amorphous indium gallium zinc oxide with an atomic ratio of In:Ga:Zn = 1:1:2, O atom (bonded to 2 In and 2 Zn at 1.98 to 2.21 Å), defect-free quenched configuration #3 / HSE06 on r²SCAN geometries (remark: such values missed their lab check; a learned potential made the glass) / nuclear quadrupole coupling constant C_Q of ¹⁷O: 2.51 MHz
amorphous indium gallium zinc oxide with an atomic ratio of In:Ga:Zn = 1:2:1, O atom (bonded to 1 In, 1 Ga and 1 Zn; 2.27 Å from the defect) at an O vacancy holding one H (charge -1; as H on metal; the missing O was bonded to 2 In and 1 Ga; nearest metals Ga at 1.6 Å, In at 1.9 Å, In at 2.3 Å, In at 3.2 Å and Zn at 3.3 Å) / LAK on r²SCAN geometries (remark: such values missed their lab check; a learned potential made the glass; metals trap two of the electrons, and in HSE06 such forms are almost never as stable as charge +1) / nuclear quadrupole coupling constant C_Q of ¹⁷O: 5.03 MHz
amorphous InGaZnO4 quenched at 3 K/ps, O atom (bonded to 3 Ga; 3.09 Å from the defect) at an O vacancy (charge +2; the missing O was bonded to 2 In and 1 Zn; nearest metals In at 2.2 Å, Zn at 2.5 Å, Ga at 2.9 Å, In at 3.4 Å and Zn at 3.5 Å) / HSE06 on r²SCAN geometries (remark: such values missed their lab check; a learned potential made the glass) / nuclear quadrupole coupling constant C_Q of ¹⁷O: 6.23 MHz
amorphous indium gallium zinc oxide with an atomic ratio of In:Ga:Zn = 2:1:1, O atom (bonded to 4 In; 2.96 Å from the defect) at interstitial H (charge +1; as a hydroxyl; nearest metals Zn at 2.3 Å, In at 2.6 Å, In at 2.7 Å, In at 2.9 Å and In at 2.9 Å) / LAK on r²SCAN geometries (remark: such values missed their lab check; a learned potential made the glass) / nuclear quadrupole coupling constant C_Q of ¹⁷O: -2.50 MHz
amorphous In-Ga-Zn oxide (In:Ga:Zn = 3:1:1), O atom (bonded to 2 Ga and 1 Zn; 2.60 Å from the defect) at an O vacancy (charge +2; the missing O was bonded to 2 In and 2 Zn; nearest metals Zn at 2.2 Å, In at 2.4 Å, In at 2.5 Å, Zn at 2.7 Å and Ga at 3.4 Å) / HSE06 on r²SCAN geometries (remark: such values missed their lab check; a learned potential made the glass) / nuclear quadrupole coupling constant C_Q of ¹⁷O: 5.95 MHz
amorphous indium gallium zinc oxide with an atomic ratio of In:Ga:Zn = 1:1:4, O atom (of a hydroxyl; neighbours Zn at 2.02 Å (which has 4 O), In at 2.10 Å (4 O), Zn at 2.34 Å (5 O); H at 1.009 Å; 1.01 Å from the defect) at interstitial H (charge -1; as a hydroxyl; nearest metals In at 2.5 Å, Zn at 2.7 Å, Zn at 2.7 Å, Zn at 2.7 Å and Zn at 2.7 Å) / HSE06 on r²SCAN geometries (remark: such values missed their lab check; a learned potential made the glass; metals trap two of the electrons, and in HSE06 such forms are almost never as stable as charge +1; includes a lasting rearrangement of the glass; the sign means little, as η is near 1) / nuclear quadrupole coupling constant C_Q of ¹⁷O: 4.84 MHz / EFG asymmetry parameter η: 0.85
amorphous In-Ga-Zn oxide (In:Ga:Zn = 5:1:6), O atom (bonded to 2 In and 1 Zn; 3.00 Å from the defect) at interstitial H (charge +1; as a hydroxyl; nearest metals Zn at 2.6 Å, In at 2.7 Å, In at 2.7 Å, In at 2.9 Å and Zn at 2.9 Å) / HSE06 on r²SCAN geometries (remark: such values missed their lab check; a learned potential made the glass) / nuclear quadrupole coupling constant C_Q of ¹⁷O: 4.30 MHz
amorphous In-Ga-Zn oxide (In:Ga:Zn = 2:1:3), O atom (bonded to 4 In; 3.75 Å from the defect) at an O vacancy (charge 0; the missing O was bonded to 2 In and 1 Zn; nearest metals Zn at 1.7 Å, In at 1.9 Å, In at 2.1 Å, In at 3.3 Å and Zn at 3.5 Å) / HSE06 on r²SCAN geometries (remark: such values missed their lab check; a learned potential made the glass; it may ionize in a larger cell) / nuclear quadrupole coupling constant C_Q of ¹⁷O: -1.87 MHz
amorphous indium gallium zinc oxide with an atomic ratio of In:Ga:Zn = 4:2:3, O atom (bonded to 2 In and 2 Zn; 3.51 Å from the defect) at interstitial H (charge -1; as a hydroxyl; nearest metals Zn at 2.4 Å, Zn at 2.6 Å, Ga at 2.7 Å, In at 2.8 Å and In at 2.8 Å) / DFT-r2SCAN (remark: such values missed their lab check; a learned potential made the glass; metals trap two of the electrons, and in HSE06 such forms are almost never as stable as charge +1) / nuclear quadrupole coupling constant C_Q of ¹⁷O: 1.55 MHz / EFG asymmetry parameter η: 0.05
amorphous indium gallium zinc oxide with an atomic ratio of In:Ga:Zn = 4:1:1, O atom (bonded to 4 In; 2.84 Å from the defect) at interstitial H (charge -1; as H on metal; nearest metals In at 1.9 Å, In at 2.1 Å, In at 2.9 Å, In at 3.0 Å and Zn at 3.4 Å) / DFT-r2SCAN (remark: such values missed their lab check; a learned potential made the glass; usually not the lowest form at this charge) / nuclear quadrupole coupling constant C_Q of ¹⁷O: -0.96 MHz / EFG asymmetry parameter η: 0.51
amorphous indium gallium zinc oxide with an atomic ratio of In:Ga:Zn = 5:1:3, O atom (neighbours Zn at 1.88 Å (which has 4 O), Zn at 1.91 Å (4 O), In at 2.07 Å (5 O); 3.73 Å from the defect) at an O vacancy (charge 0; the missing O was bonded to 3 In; nearest metals In at 2.0 Å, Zn at 2.2 Å, In at 2.4 Å, In at 2.5 Å and In at 2.9 Å) / HSE06 on r²SCAN geometries (remark: such values missed their lab check; a learned potential made the glass; the structure isn't a minimum in HSE06; it may ionize in a larger cell) / nuclear quadrupole coupling constant C_Q of ¹⁷O: 4.55 MHz / EFG asymmetry parameter η: 0.75
amorphous GaZnO_x (Ga/Zn = 5/1), O atom (bonded to 3 Ga; 3.96 Å from the defect) at an O vacancy (charge 0; the missing O was bonded to 2 Ga and 2 Zn; nearest metals Zn at 1.6 Å, Ga at 1.6 Å, Zn at 2.2 Å, Ga at 2.3 Å and Ga at 3.2 Å) / DFT-r2SCAN (remark: such values missed their lab check; a learned potential made the glass) / nuclear quadrupole coupling constant C_Q of ¹⁷O: 5.78 MHz / EFG asymmetry parameter η: 0.82
a-In2O3, O atom (bonded to 4 In; 3.71 Å from the defect) at interstitial H (charge -1; as H on metal; nearest metals In at 1.8 Å, In at 2.0 Å, In at 2.2 Å, In at 3.0 Å and In at 3.4 Å) / LAK on r²SCAN geometries (remark: such values missed their lab check; a learned potential made the glass; usually not the lowest form at this charge; includes a lasting rearrangement of the glass) / nuclear quadrupole coupling constant C_Q of ¹⁷O: -2.54 MHz
amorphous In-Ga-Zn oxide (In:Ga:Zn = 3:1:2), O atom (bonded to 2 In and 1 Ga; 3.05 Å from the defect) at interstitial H (charge -1; as H on metal; nearest metals In at 1.7 Å, In at 3.1 Å, In at 3.3 Å, Ga at 3.6 Å and Zn at 3.7 Å) / HSE06 on r²SCAN geometries (remark: such values missed their lab check; a learned potential made the glass; usually not the lowest form at this charge) / nuclear quadrupole coupling constant C_Q of ¹⁷O: 5.47 MHz
amorphous indium gallium zinc oxide with an atomic ratio of In:Ga:Zn = 2:2:1, O atom (of a hydroxyl; neighbours In at 2.20 Å (which has 5 O), In at 2.32 Å (4 O), In at 2.33 Å (6 O); H at 1.021 Å; 1.02 Å from the defect) at interstitial H (charge -1; as a hydroxyl; nearest metals In at 2.5 Å, In at 2.7 Å, Ga at 2.8 Å, In at 2.8 Å and In at 2.9 Å) / HSE06 on r²SCAN geometries (remark: such values missed their lab check; a learned potential made the glass; metals trap two of the electrons, and in HSE06 such forms are almost never as stable as charge +1; the sign means little, as η is near 1) / nuclear quadrupole coupling constant C_Q of ¹⁷O: 3.11 MHz / EFG asymmetry parameter η: 0.90
amorphous In-Ga-Zn oxide (In:Ga:Zn = 2:1:2), O atom (bonded to 2 In, 1 Ga and 1 Zn at 1.86 to 2.49 Å), defect-free, quenched sample 3 / DFT-r2SCAN (remark: such values missed their lab check; a learned potential made the glass) / nuclear quadrupole coupling constant C_Q of ¹⁷O: 3.05 MHz / EFG asymmetry parameter η: 0.48